[PBEsol on HSE06 geometries] 4H-silicon carbide, complex formed by a carbon vacancy defect and an aluminum-on-silicon substitution (VC–AlSi), 4H polytype, charge -2, spin 1/2, on the hexagonal site of Si and the quasi-cubic site of C, about Cs symmetry, nucleus: C with 3 Si at 1.84 to 1.86 Å and 1 Al at 2.05 Å, 3.57 Å from the atom with the most spin, mean of 2 alike: isotropic ¹³C hyperfine coupling a = 11.2 MHz, axial ¹³C hyperfine coupling b (A∥ = a + 2b) = 1.99 MHz, net spin on the atom (in its Voronoi cell) = 0.020 electrons